Simulation summary

compound & case & method & remark & result \\
\hline
amorphous Si3N4 with 4.3 NH2 and 4.3 NH per nm² & reaction N-H* + Mo(MeCp)(CO)2(NO) → N-Mo(CO)2(NO)* + MeCpH (Mo(MeCp)(CO)2(NO) = dicarbonyl(methylcyclopentadienyl)(nitrosyl)molybdenum) at a full inhibitor layer of acetic acid (bound by AcOH + NH2* → C2H3O2* + NH3; 4.3 per nm²), less one molecule per cell,, 1.16 nm² cell & r²SCAN+rVV10 & one patch of a glass that a learned potential made; the slab has a lower form & reacting H–C bond distance at the saddle point 1.33 angstrom; reacting Mo–N bond distance at the saddle point 2.34 angstrom; reacting N–H bond distance at the saddle point 1.52 angstrom; TS Mo–C distance (reacting, shortest of 5) 2.46 angstrom; d(Mo–C)_TS, longest of 5 reacting pairs 4.21 angstrom \\
a-Al$_{2}$O$_{3}$ slab with 7.2 surface OH per nm² & reaction O-H* + Ru(EtCp)2 → O-Ru(EtCp)* + EtCpH (Ru(EtCp)2 = bis(ethylcyclopentadienyl)ruthenium) at a full inhibitor layer of acetylacetone (enol) (bound by Hacac + OH* → C5H7O2* + H2O; 3.6 per nm²), less one molecule per cell,, surface cell area 1.11 nm² & r²SCAN+rVV10 & an unconfirmed saddle; one patch of a glass that a learned potential made; the slab has a lower form & reacting H–C bond distance at the saddle point 1.12 angstrom; reacting Ru–O bond distance at the saddle point 2.90 angstrom; reacting O–H bond distance at the saddle point 2.06 angstrom; TS Ru–C distance (reacting, shortest of 5) 2.18 angstrom; d(Ru–C)_TS, longest of 5 reacting pairs 2.38 angstrom \\
α-cristobalite SiO2(101) with 4.9 single silanols per nm² & reaction O-H* + Ru(EtCp)2 → O-Ru(EtCp)* + EtCpH (Ru(EtCp)2 = bis(ethylcyclopentadienyl)ruthenium) at a full inhibitor layer of (dimethylamino)trimethylsilane (bound by SiMe3(NMe2) + H* → SiC3H9* + C2H7N; 2.5 per nm²), 1.63 nm² cell & r²SCAN+rVV10 & - & reacting H–C bond distance at the saddle point 1.15 angstrom; reacting Ru–O bond distance at the saddle point 2.68 angstrom; reacting O–H bond distance at the saddle point 1.68 angstrom; TS Ru–C distance (reacting, shortest of 5) 2.17 angstrom; d(Ru–C)_TS, longest of 5 reacting pairs 2.41 angstrom \\
a-HfO$_{2}$ slab with 6.7 surface OH per nm² & reaction O-H* + Hf(MeCp)2Me(OMe) → O-Hf(MeCp)2(OMe)* + CH4 (Hf(MeCp)2Me(OMe) = methoxo(methyl)bis(methylcyclopentadienyl)hafnium) at a full inhibitor layer of trimethoxy(propyl)silane (bound by Si(nPr)(OMe)3 + H* → SiC5H13O2* + CH4O; 2.5 per nm²), less one molecule per cell,, surface cell area 1.19 nm² & r²SCAN+rVV10 & a spectator ligand has slipped on or left its metal; one patch of a glass that a learned potential made & reacting H–C bond distance at the saddle point 1.61 angstrom; reacting Hf–O bond distance at the saddle point 2.08 angstrom; reacting O–H bond distance at the saddle point 1.04 angstrom; reacting Hf–C bond distance at the saddle point 2.59 angstrom \\
amorphous TiO2 with 4.1 OH per nm² & reaction O-H* + Ru(tmm)(CO)3 → O-Ru(CO)3(tmm·H)* (Ru(tmm)(CO)3 = tricarbonyl(trimethylenemethane)ruthenium) at a full inhibitor layer of butanethiol (bound by BuSH + OH* → C4H9S* + H2O; 2.7 per nm²), 1.46 nm² cell & r²SCAN+rVV10 & a surface atom is drawn up, over an unknown barrier; an unconfirmed saddle; one patch of a glass that a learned potential made & reacting H–C bond distance at the saddle point 1.91 angstrom; reacting Ru–O bond distance at the saddle point 2.65 angstrom; reacting O–H bond distance at the saddle point 0.99 angstrom; reacting Ru–C bond distance at the saddle point 3.11 angstrom \\
hydroxylated monoclinic ZrO2(-111), with 4.5 bridging OH per nm² & reaction O-H* + Ru(EtCp)2 → O-Ru(EtCp)* + EtCpH (Ru(EtCp)2 = bis(ethylcyclopentadienyl)ruthenium) at a full inhibitor layer of (dimethylamino)trimethylsilane (bound by SiMe3(NMe2) + H* → SiC3H9* + C2H7N; 3.0 per nm²), less one molecule per cell,, 1.33 nm² cell & r²SCAN+rVV10 & - & reacting H–C bond distance at the saddle point 1.32 angstrom; reacting Ru–O bond distance at the saddle point 2.04 angstrom; reacting O–H bond distance at the saddle point 1.32 angstrom; TS Ru–C distance (reacting, shortest of 5) 2.17 angstrom; d(Ru–C)_TS, longest of 5 reacting pairs 3.05 angstrom \\
Cu$_{2}$O(100) with 5.6 bridging OH/nm² (model of native copper oxide) & reaction O-H* + Ru(tmm)(CO)3 → O-Ru(CO)3(tmm·H)* (Ru(tmm)(CO)3 = tricarbonyl(trimethylenemethane)ruthenium) at a full inhibitor layer of bis(dimethylamino)dimethylsilane (bound by SiMe2(NMe2)2 + H* → SiC4H12N* + C2H7N; 1.4 per nm²), surface cell area 1.43 nm² & r²SCAN+rVV10 & - & reacting H–C bond distance at the saddle point 1.41 angstrom; reacting Ru–O bond distance at the saddle point 2.22 angstrom; reacting O–H bond distance at the saddle point 1.20 angstrom; reacting Ru–C bond distance at the saddle point 3.23 angstrom \\
amorphous Ta2O5 with 4.7 OH per nm² & reaction O-H* + Ru(tmm)(CO)3 → O-Ru(CO)3(tmm·H)* (Ru(tmm)(CO)3 = tricarbonyl(trimethylenemethane)ruthenium) at a full inhibitor layer of butanethiol (bound by BuSH + OH* → C4H9S* + H2O; 3.1 per nm²), less one molecule per cell,, 1.27 nm² cell & r²SCAN+rVV10 & an unconfirmed saddle; one patch of a glass that a learned potential made; the slab has a lower form & reacting H–C bond distance at the saddle point 1.34 angstrom; reacting Ru–O bond distance at the saddle point 3.22 angstrom; reacting O–H bond distance at the saddle point 1.38 angstrom; reacting Ru–C bond distance at the saddle point 2.39 angstrom \\
clean molybdenum (110) surface & reaction [C6H5N]H* + Ru(EtCp)2 → [C6H5N]Ru(EtCp)* + EtCpH (Ru(EtCp)2 = bis(ethylcyclopentadienyl)ruthenium) at a full inhibitor layer of aniline (bound by aniline → C6H6N* + ½ H2; 2.6 per nm²), surface cell area 1.54 nm² & r²SCAN+rVV10 & - & reacting H–C bond distance at the saddle point 1.20 angstrom; reacting Ru–N bond distance at the saddle point 2.02 angstrom; reacting N–H bond distance at the saddle point 1.57 angstrom; TS Ru–C distance (reacting, shortest of 5) 2.16 angstrom; d(Ru–C)_TS, longest of 5 reacting pairs 3.14 angstrom \\
clean ruthenium (0001) surface & reaction [C5H6O2]H* + RuCp2 → [C5H6O2]Ru(C5H5)* + CpH (RuCp2 = bis(cyclopentadienyl)ruthenium) at a full inhibitor layer of acetylacetone (enol) (bound by Hacac → C5H7O2* + ½ H2; 2.5 per nm²), surface cell area 1.57 nm² & r²SCAN+rVV10 & - & reacting H–C bond distance at the saddle point 1.35 angstrom; reacting Ru–O bond distance at the saddle point 2.21 angstrom; reacting O–H bond distance at the saddle point 1.26 angstrom; TS Ru–C distance (reacting, shortest of 5) 2.17 angstrom; d(Ru–C)_TS, longest of 5 reacting pairs 2.95 angstrom \\